Q: What does r²SCAN+rVV10 give for LiScRhSb [F-43m]?
A: The CBM effective mass is 0.48 mₑ.

Task: estimate the DFT-r2SCAN result for KCdInCl6 [P312].
Answer: CBM effective mass 0.63 mₑ

Task: estimate the GLLB-SC result for RbLiCuAs [P21/m] (+2% biaxial strain in the (001) plane).
Answer: CBM effective mass 0.43 mₑ

Q: What does DFT-HSE06 give for B2SbAs [Cm] ([100] axis strained uniaxially by +1%)?
A: The CBM effective mass is 0.29 mₑ.

Task: estimate the DFT-HSE06 result for Mg5ZnSe3Te3 [P3m1] (under biaxial strain of -1.5% in the (11-20) plane).
Answer: CBM effective mass 0.20 mₑ

Task: estimate the DFT-HSE06 result for SrLu2HfO6 [R-3] (under biaxial strain of +2% in the (0001) plane).
Answer: CBM effective mass 0.44 mₑ

Q: What does HSE03 give for Ba2Sr4N3H3 [C2/m] (under biaxial strain of +1% in the (010) plane)?
A: The CBM effective mass is 0.59 mₑ.

Task: estimate the DFT-r2SCAN result for PbCa3O4 [Pm-3m].
Answer: CBM effective mass 0.72 mₑ

Task: estimate the DFT-PBEsol result for LiHfPtGa [F-43m].
Answer: CBM effective mass 1.74 mₑ

Task: estimate the DFT-PBEsol result for CsBr [Pm-3m] (lattice parameters set to TlBr values).
Answer: CBM effective mass 0.44 mₑ

Q: What does DFT-PBEsol give for BaBi2Ga2O7 [R32]?
A: The CBM effective mass is 0.91 mₑ.

Q: What does DFT (LDA) give for CBr4N2S3 [Pna21]?
A: The CBM effective mass is 5.31 mₑ.